Simulation summary

anion-doped polar o-Hf0.5Zr0.5O2 with 3.12% of the anion sites occupied by N and 1.56% of the O sites vacant as charge compensation, zero stress, single Hf16Zr16O61N2 SQS, lowest-energy unconstrained switching path found, 32 f.u. reversed by r²SCAN+rVV10 (remark: not checked against measurements) → energy barrier for polarization reversal 45.5 meV per formula unit
Lu-doped wurtzite Ga0.75Sc0.25N with Lu on 4.17% of cation sites, zero stress, single Ga34Sc12Lu2N48 SQS, lowest-energy unconstrained switching path found, 48 f.u. reversed by r2SCAN (remark: not checked against measurements) → energy barrier for polarization reversal 83.8 meV per formula unit
HfO2:Fe (Pca2₁, 12.5% cation-site substitution, 3.12% of O sites vacant for charge balance), unstressed, a single quasi-random Hf28Fe4O62 supercell, uniform P reversal in which polar and spacer layers trade places by r2SCAN (remark: not checked against measurements; the band's highest image may be no saddle; an electronic state is unsure; another path to the same state is lower) → energy barrier for polarization reversal 96.5 meV per formula unit
polar orthorhombic (Pca21) ZrO2 with Ba on 3.12% of the cation sites and compensating vacancies on 1.56% of the O sites, (001) film at +1% biaxial strain, one quasi-random Zr31BaO63 cell, uniform polarization reversal through the tetragonal structure by LDA (remark: not checked against measurements; the tetragonal structure is no minimum here, so the path may pass by others) → energy barrier for polarization reversal 46.4 meV per formula unit, energy difference between the reversed and initial states at fixed dopant positions 39.2 meV per formula unit, spontaneous polarisation along c, taken as half the switched charge 46.7 μC/cm2
In,Ta-codoped polar orthorhombic Hf0.5Zr0.5O2 (Pca2₁) with 6.25% In and 6.25% Ta on the cation sites, no applied stress, one quasirandom Hf14Zr14In2Ta2O64 supercell, single-domain homogeneous reversal, Pbcm-mediated, O crossing from one side of the cation planes to the other by HSE06 on r²SCAN+rVV10 geometries (remark: not checked against measurements) → energy barrier for polarization reversal 175.2 meV per formula unit
polar orthorhombic (Pca21) Hf0.5Zr0.5O2 with Yb on 6.25% of the cation sites and compensating vacancies on 1.56% of the O sites, stress-free, one quasi-random Hf15Zr15Yb2O63 cell, uniform polarization reversal with the polar and spacer layers swapping roles by LDA (remark: not checked against measurements) → energy barrier for polarization reversal 44.0 meV per formula unit, energy difference between the reversed and initial states at fixed dopant positions 16.3 meV per formula unit, spontaneous polarisation along c, taken as half the switched charge 51.6 μC/cm2
wurtzite GaN with 16.7% Mg and 16.7% Zr on the cation sublattice, zero stress, single Ga32Mg8Zr8N48 SQS, lowest-energy unconstrained switching path found, 48 f.u. reversed by r2SCAN (remark: not checked against measurements) → energy barrier for polarization reversal 85.3 meV per formula unit
polar orthorhombic (Pca21) ZrO2 with Sr on 3.12% of the cation sites and compensating vacancies on 1.56% of the O sites, (111) film at +1% biaxial strain, one quasi-random Zr31SrO63 cell, uniform polarization reversal with the polar and spacer layers swapping roles by HSE06 on r²SCAN+rVV10 geometries (remark: not checked against measurements) → energy barrier for polarization reversal 38.2 meV per formula unit
wurtzite GaN with Sc on 25% of the cation sites, with the dopants filling whole columns along c, stress-free, Ga36Sc12N48 cell, lowest unconstrained path found for polarization reversal in 48 formula units by r²SCAN+rVV10 (remark: not checked against measurements) → energy barrier for polarization reversal 98.5 meV per formula unit
HfO2:Ca (Pca2₁, 3.12% cation-site substitution, 1.56% of O sites vacant for charge balance), (111) film biaxially strained by +3%, one Hf31CaO63 SQS, P reversal in 32 f.u., lowest path found, path unconstrained by r²SCAN+rVV10 (remark: not checked against measurements) → energy barrier for polarization reversal 18.5 meV per formula unit
Hf0.5Zr0.5O2:Mg (Pca2₁, 3.12% cation-site substitution, 1.56% of O sites vacant for charge balance), (111)-oriented film at +1% epitaxial strain, biaxial, one Zr16Hf15MgO63 special quasirandom structure, uniform switching in which polar layers become spacers and vice versa by HSE06 on r²SCAN+rVV10 geometries (remark: not checked against measurements; the band's highest image may be no saddle; may be too low, as this method's own top may lie elsewhere; another path to the same state is lower) → energy barrier for polarization reversal 51.4 meV per formula unit
polar orthorhombic (Pca21) Hf0.5Zr0.5O2, (111) thin film, in-plane biaxial strain +2%, one Hf16Zr16O64 quasirandom supercell, homogeneous ferroelectric switching with the path passing through the tetragonal polymorph by LDA (remark: not checked against measurements) → energy barrier for polarization reversal 44.4 meV per formula unit, spontaneous polarisation along c, taken as half the switched charge 51.6 μC/cm2
Y-doped wurtzite GaN with Y on 8.33% of cation sites, (0001) film biaxially strained by +2%, one Ga44Y4N48 SQS, P reversal in 48 f.u., lowest path found, path unconstrained by PBEsol (remark: not checked against measurements) → energy barrier for polarization reversal 86.2 meV per formula unit
wurtzite Al0.67Sc0.33N with Y on 8.33% of the cation sites, stress-free, one quasi-random Al28Sc16Y4N48 cell, uniform polarization reversal through the layered hexagonal structure by HSE06 on r²SCAN+rVV10 geometries (remark: not checked against measurements) → energy barrier for polarization reversal 87.1 meV per formula unit
Sc-doped wurtzite AlN with Sc on 41.7% of cation sites, (0001) epitaxial film, biaxial strain of +2%, alloy modelled by one Al28Sc20N48 SQS, spatially uniform P reversal passing through hexagonal BN-like layers by LDA (remark: not checked against measurements) → energy barrier for polarization reversal 16.7 meV per formula unit, energy difference between the reversed and initial states at fixed dopant positions -1.3 meV per formula unit
Ta,N-codoped polar orthorhombic ZrO2 (Pca2₁) with Ta on 12.5% of cation sites and N on 6.25% of anion sites, 0 GPa, one Zr28Ta4O60N4 quasirandom supercell, spatially uniform +P to −P switching, tetragonal pathway by PBEsol (remark: not checked against measurements) → energy barrier for polarization reversal 48.6 meV per formula unit, energy difference between the reversed and initial states at fixed dopant positions 0.9 meV per formula unit, spontaneous polarisation along c, taken as half the switched charge 55.0 μC/cm2